Computed values

When glassy silver-antimony-selenium (15 at.% Ag, 35 at.% Sb and 50 at.% Se) is calculated with r²SCAN+rVV10 (remark: a learned potential made the glass; this method failed its lab check; its conductivities tend to be low), the thermal conductivity (Allen-Feldman, 300 K) is 0.183 W/m·K and the thermal diffusivity at 300 K is 0.127 mm²/s. When amorphous Hf46Al26La15Zr13 oxide is calculated with r²SCAN+rVV10 (remark: a learned potential made the glass; this method failed its lab check; its conductivities tend to be low), the thermal conductivity (Allen-Feldman, 300 K) is 0.815 W/m·K and the thermal diffusivity at 300 K is 0.333 mm²/s. We ran r²SCAN+rVV10 on glassy germanium-tellurium-selenium (15 at.% Ge, 10 at.% Te and 75 at.% Se) (remark: a learned potential made the glass; this method failed its lab check; its conductivities tend to be low) and found that its thermal conductivity (Allen-Feldman, 300 K) is 0.128 W/m·K and its thermal diffusivity at 300 K is 0.102 mm²/s. When glassy arsenic-tellurium-selenium (6 at.% As, 7 at.% Te and 87 at.% Se) is calculated with r²SCAN+rVV10 (remark: a learned potential made the glass; this method failed its lab check; its conductivities tend to be low), the thermal conductivity (Allen-Feldman, 300 K) is 0.127 W/m·K and the thermal diffusivity at 300 K is 0.101 mm²/s. We ran r²SCAN+rVV10 on glassy germanium-sulfur (27 at.% Ge and 73 at.% S) (remark: a learned potential made the glass; this method failed its lab check; its conductivities tend to be low) and found that its thermal conductivity (Allen-Feldman, 300 K) is 0.178 W/m·K and its thermal diffusivity at 300 K is 0.141 mm²/s. We ran r²SCAN+rVV10 on amorphous Ge40S60 (remark: a learned potential made the glass; this method failed its lab check; its conductivities tend to be low) and found that its thermal conductivity (Allen-Feldman, 300 K) is 0.242 W/m·K and its thermal diffusivity at 300 K is 0.167 mm²/s. When glassy Si<sub>38.4</sub>O<sub>31.4</sub>N<sub>30.2</sub> is calculated with r²SCAN+rVV10 (remark: a learned potential made the glass; this method failed its lab check; its conductivities tend to be low), the thermal conductivity (Allen-Feldman, 300 K) is 1.14 W/m·K and the thermal diffusivity at 300 K is 0.603 mm²/s. When glassy Zn<sub>20.3</sub>In<sub>14.1</sub>Ga<sub>9.7</sub>O<sub>55.9</sub> is calculated with r²SCAN+rVV10 (remark: a learned potential made the glass; this method failed its lab check; its conductivities tend to be low), the thermal conductivity (Allen-Feldman, 300 K) is 0.767 W/m·K and the thermal diffusivity at 300 K is 0.295 mm²/s. We ran r²SCAN+rVV10 on glassy germanium-silicon-antimony-tellurium (22 at.% Ge, 20 at.% Si, 28 at.% Sb and 30 at.% Te) (remark: a learned potential made the glass; this method failed its lab check; its conductivities tend to be low) and found that its thermal conductivity (Allen-Feldman, 300 K) is 0.156 W/m·K and its thermal diffusivity at 300 K is 0.120 mm²/s. We ran r²SCAN+rVV10 on glassy SiC<sub>2.565</sub>N<sub>0.783</sub> (density 2.581 g/cm³) (remark: a learned potential made the glass; this method failed its lab check; its conductivities tend to be low) and found that its thermal conductivity (Allen-Feldman, 300 K) is 1.36 W/m·K and its thermal diffusivity at 300 K is 0.713 mm²/s. We ran r²SCAN+rVV10 on amorphous As2Se3 (remark: a learned potential made the glass; this method failed its lab check; its conductivities tend to be low) and found that its thermal conductivity (Allen-Feldman, 300 K) is 0.149 W/m·K and its thermal diffusivity at 300 K is 0.111 mm²/s. We ran r²SCAN+rVV10 on glassy In<sub>24.8</sub>Zn<sub>8.9</sub>W<sub>5</sub>O<sub>61.2</sub> (remark: a learned potential made the glass; this method failed its lab check; its conductivities tend to be low) and found that its thermal conductivity (Allen-Feldman, 300 K) is 0.731 W/m·K and its thermal diffusivity at 300 K is 0.294 mm²/s.